First-principles data

* Al$_{2}$SbAs in P4/mmm: r²SCAN+SOC mean density of states in a window of roughly ±0.2 eV centred on E$_{F}$ 0.481 states/eV per atom, average electron speed at the Fermi level 6.133 10⁵ m/s